DFT results

We ran LDA on Pb substituting for Au in AgAuCa2 (space group Fm-3m, cubic) (1 out of 8) (remark: doubtful: it includes the strain energy of another functional's geometry) and found that its substitution energy is 0.4 eV.
We ran PET-OMat-S (machine-learned potential) on Pb substituting for Al (3-fold site) in Al2Hf2Si2C5 (space group R3m, rhombohedral) (1 out of 8) and found that its substitution energy is 5.7 eV.
We ran HSE on Pb substituting for Ge (next to 5 Ni and 4 Pt) in Ni3PtGe2 (space group P4mm, tetragonal) (1 out of 8) (remark: doubtful: it includes the strain energy of another functional's geometry) and found that its substitution energy is 1.9 eV.
When Nb substituting for Ta in TaAs (space group I41md, tetragonal) (1 out of 18) is calculated with vdW-DF2, the substitution energy is -0.4 eV.
When Sn substituting for In (site 4 of 4) in In4AlAsSb4 (space group P1) (1 in 12) is calculated with GAM (remark: doubtful: it includes the strain energy of another functional's geometry), the substitution energy is 0.2 eV.
We ran GGA-PBEsol on Se substituting for O (4-fold site) in A-La2O3 (1 out of 27) and found that its substitution energy is 4.9 eV.
When Zr substituting for Y (6-fold site) in Y7RuI12 (space group R-3) (1 in 14) is calculated with GGA-PBEsol (remark: doubtful), the substitution energy is 1.8 eV.
We ran GGA-PBEsol on In substituting for Sb (next to 3 Cr and 3 Fe) in Fe3CrSb4 (space group P-3m1, trigonal) (1 out of 16) and found that its substitution energy is 1.1 eV.
When In substituting for Sc (6-fold site) in Sc7Cl12 (space group R-3) (1 in 14) is calculated with HSE, the substitution energy is 0.8 eV.
When Cd substituting for Al in Sc3CoAl3Sn2 (space group P31m) (1 in 9) is calculated with GGA-PBEsol, the substitution energy is 0.6 eV.
We ran HSE on Ru substituting for Pd in Al2Pd (space group Fm-3m, cubic) (1 out of 16) (remark: doubtful: it includes the strain energy of another functional's geometry) and found that its substitution energy is 1.1 eV.
When In substituting for Ga in Ga2MnBaGe (space group P2/m, monoclinic) (1 out of 12) is calculated with r²SCAN+SOC, the substitution energy is 0.4 eV.
When Si substituting for Al in ordered Ga0.5Al0.5BAs2 (space group Amm2, orthorhombic) (1 out of 4) is calculated with GGA-PBEsol, the substitution energy is 1.1 eV.
We ran vdW-DF on Pd substituting for Pt (next to 4 Al, 4 Ni and 4 Pt) in Pt4Ni3Al2 (space group C2/m) (1 in 16) (remark: doubtful: it includes the strain energy of another functional's geometry) and found that its substitution energy is 0.2 eV.
We ran HSE on Pd substituting for Ni in SnNi6Y12 (space group Im-3, cubic) (1 out of 12) (remark: doubtful: it includes the strain energy of another functional's geometry) and found that its substitution energy is -1.1 eV.
We ran MS-PBEl on Ru substituting for Cd in chalcopyrite SnCdAs2 (1 out of 8) (remark: doubtful: it includes the strain energy of another functional's geometry) and found that its substitution energy is 1.2 eV.
We ran r²SCAN on O substituting for Cl in cubic MnTlCl3 (1 out of 18) and found that its substitution energy is 0.8 eV.
We ran HSE on Rh substituting for Ga (site 2 of 2) in Ga4CaO7 (space group C2/c, monoclinic) (1 out of 8) (remark: doubtful: it includes the strain energy of another functional's geometry) and found that its substitution energy is 5.2 eV.
We ran MS1 on Mn substituting for Ag (6-fold site) in Ag4TeO4S (space group P213, cubic) (1 out of 16) (remark: doubtful: it includes the strain energy of another functional's geometry) and found that its substitution energy is -0.7 eV.
We ran mBEEF on As substituting for Te (site 2 of 2) in Cd7S2Se3Te2 (space group Cm, monoclinic) (1 out of 6) (remark: doubtful: it includes the strain energy of another functional's geometry) and found that its substitution energy is 1.4 eV.
We ran GGA-PBEsol on Ta substituting for Hf (site 2 of 2) in HfAs (space group R3m, rhombohedral) (1 out of 14) and found that its substitution energy is 1.5 eV.
When I substituting for Br in a sheet of NbS2Br2 (1 out of 12) is calculated with GGA-PBEsol, the substitution energy is 0.4 eV.
We ran LDA on W substituting for Ag in Ag (space group Fm-3m) (1 in 27) (remark: doubtful: it includes the strain energy of another functional's geometry) and found that its substitution energy is 3.6 eV.
We ran WC on Cu substituting for Mg (next to 1 Mg, 3 Ru and 12 Zn) in Mg3RuZn8 (space group P3m1) (1 in 9) (remark: doubtful: it includes the strain energy of another functional's geometry) and found that its substitution energy is 1.1 eV.